Computed values

Calculations on the gas-phase dissociation InHEt2 → InHEt + C2H5 with CCSD(T)//ωB97X-D3(BJ) (remark: not checked against measurements) yield a bond dissociation energy at 0 K of 2.50 eV.

With r2SCAN, we obtain for a Ga atom (bonded to 4 O; 3.06 Å from the defect) at interstitial H (charge +1; as a hydroxyl; nearest metals Ga at 2.4 Å, Zn at 2.6 Å, Ga at 2.6 Å, Ga at 3.1 Å and Zn at 3.1 Å) in InGaZnO$_4$ in the amorphous state (remark: such values missed their lab check; a learned potential made the glass) a quadrupole coupling C_Q of ⁷¹Ga of 16.6 MHz and a field-gradient asymmetry η of 0.78.